{"formula": "rocksalt CsBr", "sg": "Fm-3m", "xc": "r2SCAN with spin–orbit coupling", "VB split-off energy [eV]": 0.51, "valence-band spin splitting [meV]": 0.00, "valence-band spin-splitting coefficient α [eV Å]": 0.00, "spin splitting Δ_CB [meV]": 0.00, "CB spin-splitting coefficient α [eV Å]": 0.00}
{"formula": "NpPt5Si", "sg": "P4/mmm", "xc": "r2SCAN", "net spin moment [μ_B/atom]": 0.0}
{"formula": "ZnAuF6", "sg": "P21/c", "xc": "r2SCAN shifted to the HSE06 gap", "n (λ = 589 nm, E at 7° to c)": 2.08, "refractive index at 589 nm in a direction 41° from the a axis": 2.16, "index of refraction at 13° to the b-axis for a wavelength of 589 nm": 2.21}
{"formula": "Ba2PtBi6", "sg": "P-3m1", "xc": "r2SCAN+rVV10", "modulus of rigidity (G) [GPa]": 7.3, "Young's modulus of elasticity [GPa]": 20.8, "Poisson's ratio (μ)": 0.43, "density ρ [g cm⁻³]": 9.96, "K [GPa]": 48.4, "universal anisotropy index A^U": 2.6}
{"formula": "Li2NiAl8", "sg": "P4/mmm", "xc": "r2SCAN", "mean net atomic charge of Li from Bader analysis [e]": 0.85, "mean net atomic charge of Ni from Bader analysis [e]": -3.86, "mean net atomic charge of Al from Bader analysis [e]": 0.27}
{"formula": "CaIrN", "sg": "P42/mmc", "xc": "r2SCAN", "zz component of the Ca electric-field-gradient tensor in its principal axis system [×10²¹ V/m²]": -0.37, "asymmetry parameter of the electric field gradient at Ca": 0.00, "absolute value of the nuclear quadrupole coupling constant of calcium [MHz]": 0.363, "highest pure quadrupole resonance frequency of calcium [MHz]": 0.078, "zz component of the N electric-field-gradient tensor in its principal axis system [×10²¹ V/m²]": -4.96, "asymmetry parameter of the electric field gradient at N": 0.07}
{"formula": "GaSn2Bi", "sg": "P4/mmm", "xc": "r2SCAN+rVV10", "real part of the dielectric function at 633 nm": -30, "imaginary dielectric function ε_2(633 nm)": 24}
{"formula": "RhPd3As8", "sg": "R-3", "xc": "r2SCAN", "bulk elastic modulus [GPa]": 128}
{"formula": "AgSn", "sg": "P21/m", "xc": "r2SCAN", "width of the hyperbolic frequency range [eV]": 0.00, "average interband contribution to Im(ε) in the 800–2500 nm range": 41}
{"formula": "Ag3SbTe3", "sg": "R3c", "xc": "r2SCAN+rVV10", "dE_g/dP [meV/GPa]": -60.7, "calculated slope of E_g versus the natural logarithm of volume [eV]": 2.33, "calculated slope of the minimum direct gap vs. ln(V/V_0) [eV]": -0.15, "K [GPa]": 38.3}
{"formula": "LaPdAgGe2", "sg": "I-4m2", "xc": "r2SCAN", "color coordinate L*": 73, "CIE a*": -1, "CIELAB b*": 2, "CIELAB chroma C*": 3}
{"formula": "CaPuTe2", "sg": "P-3m1", "xc": "r2SCAN+rVV10", "density of electronic states at ε_F [per eV per atom]": 0.32}
{"formula": "Sr2HfTcO6", "sg": "Fm-3m", "xc": "r2SCAN", "avg. Bader vol. (Sr) [Å^3]": 16.6, "avg. Bader vol. (Hf) [Å^3]": 9.5, "avg. Bader vol. (Tc) [Å^3]": 10.1, "avg. Bader vol. (O) [Å^3]": 13.2}
{"formula": "Mg8Pt2Sn", "sg": "C2/m", "xc": "r2SCAN", "formation energy per atom [eV atom⁻¹]": -0.5}
{"formula": "CdIn2CrCl6", "sg": "I4/m", "xc": "r2SCAN+U+rVV10", "calculated bandgap energy [eV]": 1.1}
{"formula": "Ti8IrSi2", "sg": "C2/m", "xc": "r2SCAN", "volume [Å3/atom]": 16}
{"formula": "Na2CeSnCl8", "sg": "P2/m", "xc": "r2SCAN+rVV10", "current spin polarisation P [%]": -80}
{"formula": "V2CrRh", "sg": "P4/mmm", "xc": "r2SCAN", "magnetisation μ_0M [T]": 0.24, "spin polarization at the Fermi level [%]": 79}
{"formula": "Ca4BiAsI2", "sg": "P2/m", "xc": "r2SCAN+rVV10 shifted to the HSE06 gap", "calculated excess of the optical onset over the energy gap [eV]": 0.45, "photon energy at which the direct absorption coefficient reaches 10 μm⁻¹ [eV]": 2.57, "optical absorption coefficient for vertical transitions at a wavelength of 589 nm [per μm]": 1.5, "ideal solar cell efficiency η (thickness L = 0.5 μm, direct absorption) [%]": 21.9}
{"formula": "Cr2RuN", "sg": "R3m", "case": "Ru-99 Moessbauer spectrometry", "xc": "r2SCAN", "Ru IS vs. Ru metal [mm/s]": 0.02, "electric quadrupole interaction parameter eQV_zz for ruthenium [mm/s]": -0.24, "zz component of the Ru electric-field-gradient tensor in its principal axis system [×10²¹ V/m²]": -3.06, "asymmetry parameter of the electric field gradient at Ru": 0.71}
{"formula": "InCr3S5", "sg": "C2/m", "xc": "HSE06", "calculated bandgap energy [eV]": 1.7}
{"formula": "C22H26F4I2N4O2", "sg": "P-1", "xc": "r2SCAN+rVV10", "C11 [GPa]": 18.3, "C12 [GPa]": 6.1, "C13 [GPa]": 14.0, "C22 [GPa]": 29.5, "C23 [GPa]": 8.7, "C33 [GPa]": 23.5}
{"formula": "kalsilite (KAlSiO4)", "sg": "P63", "xc": "r2SCAN", "avg. Bader vol. (K) [Å^3]": 19.7, "avg. Bader vol. (Al) [Å^3]": 3.5, "avg. Bader vol. (Si) [Å^3]": 2.7, "avg. Bader vol. (O) [Å^3]": 18.2}
{"formula": "Ba2Pb3O8", "sg": "C2/m", "xc": "r2SCAN", "effective mass of holes in the b direction [m_e]": 1.5, "hole effective mass along the c axis [m_e]": 3.5, "effective mass of holes normal to the (100) plane [m_e]": 38}